formula, system, method, QTAIM charge of the reacting Cu atom at the transition state [e], QTAIM charge of the reacting Ru atom at the transition state [e], QTAIM charge of the reacting C atom at the transition state [e]
bare Cu(111), "reaction RuCpEt(CO)2 → Ru(C5H5)Et(CO)* + CO* (RuCpEt(CO)2 = dicarbonyl(cyclopentadienyl)(ethyl)ruthenium) at a full inhibitor layer of butanethiol (bound by BuSH → C4H9S* + ½ H2; 6.1 per nm²), less one molecule per cell,, 1.48 nm² cell", r2SCAN+rVV10, 0.12, 0.86, 0.86